First-principles data

Formula & Symmetry & Theory & Result \\
\hline
Ca3Ni8Cu & R3m & DFT-r2SCAN & J_s 0.17 T; P(E_F) -46 % \\
Fr2PtO2 & I4/mmm, no. 139 & r²SCAN+rVV10 & d_NN(Pt–O) 1.84 Å; d_NN(Fr–O) 3.10 Å \\
Rb2CeP2S7 & C2 & r²SCAN+rVV10 & d_NN(P–S) 2.00 Å; d_NN(Ce–S) 2.91 Å; d_NN(Rb–S) 3.25 Å \\
LiSiF5 & C2/c, no. 15 & r²SCAN with spin–orbit coupling & r2SCAN-calculated gap including spin-orbit effects 8.61 eV \\
Y5Te4S & I4/mmm, no. 139 & r²SCAN+rVV10 & calculated E_gap 0.00 eV \\
Mg2Co3MnS8 & R-3m & DFT-r2SCAN & shear modulus 33.9 GPa; elastic modulus (E) 90.6 GPa; Poisson's ratio (μ) 0.34; D_calc 3.69 g/cm3; bulk modulus (K) 93.3 GPa; universal anisotropy index A^U 1.6 \\
Ni3Pt4Al & I4/mmm, no. 139 & DFT-r2SCAN & average Bader charge of Ni 0.36 e; average Bader charge of Pt -0.82 e; average Bader charge of Al 2.20 e \\
C12H18Cl4N4Zn & P-1 & r²SCAN+rVV10 & electron effective mass m* 9.60 m₀ \\
Hf2MoAl & Fm-3m, no. 225 & DFT-r2SCAN & imaginary part of the interband dielectric function at 0.5 eV 23; imaginary part of the interband dielectric function at 0.75 eV 15; imaginary part of the interband dielectric function at 1 eV 17; imaginary part of the interband dielectric function at 1.25 eV 44; imaginary part of the interband dielectric function at 1.5 eV 42; imaginary part of the interband dielectric function at 2 eV 18 \\
C22H22N6O4 & P-1, no. 2 & DFT-HSE06 & calculated smallest direct band-gap energy E_g,dir 3.59 eV; bandgap calculated with spin–orbit coupling (SOC) 3.59 eV \\
Sr2Ge3O8 & C2/m & r²SCAN shifted to the HSE06 gap & direct absorption onset at α = 1 μm⁻¹ 5.08 eV; calculated excess of the optical onset over the energy gap 0.41 eV; direct absorption onset at α = 10 μm⁻¹ 6.08 eV; α_dir(589 nm) 0.00 per μm; ideal PCE at 0.5 μm absorber thickness (direct transitions only) 0.0 % \\
Sc4GeSe2S & P2/m, no. 10 & DFT-r2SCAN & Sc 3d PDOS at E_F (states/eV/Sc atom) 0.64; Ge 4s PDOS at E_F (states/eV/Ge atom) 0.003; Ge 4p PDOS at E_F (states/eV/Ge atom) 0.087; Se 4p PDOS at E_F (states/eV/Se atom) 0.064; S 3p PDOS at E_F (states/eV/S atom) 0.039 \\